an O vacancy with added F near the interface of monoclinic HfO2(001) on amorphous SiO2, 0.8 Å into the monoclinic HfO2 from interface 2; HSE06 (remark: one site in one model; includes a wider rearrangement of the stack; this method missed its lab check); trap level E_t(0/-1) above E_V of monoclinic HfO₂: 5.24 eV